DFT results

DFT-PBEsol run on ordered In₀.₇₅Ga₀.₂₅As₀.₆₂₅Sb₀.₃₇₅ [Cm, monoclinic], neutral Sb_As center (site 5 of 5), 32-site supercell, all Δμ = 0 relative to the elemental phases finished: defect formation energy = 0.40 eV
DFT-HSE06 run on intermetallic Ta₆VFe [I4/mmm, tetragonal], neutral Ta_Fe center, 32-site supercell, all Δμ = 0 relative to the elemental phases (remark: doubtful: it includes the strain energy of another functional's geometry) finished: defect formation energy = -0.21 eV
N12 run on Rb₂CaAgF₆ (rubidium calcium silver fluoride) [P4/mmm, tetragonal], neutral V_F center (next to 2 Ca), 30-site supercell, all Δμ = 0 relative to the elemental phases (remark: doubtful: it includes the strain energy of another functional's geometry) finished: defect formation energy = 2.57 eV
DFT-PBEsol run on zirconium [Fm-3m, cubic], neutral Bᵢ center, 27-site supercell, all Δμ = 0 relative to the elemental phases finished: defect formation energy = -0.37 eV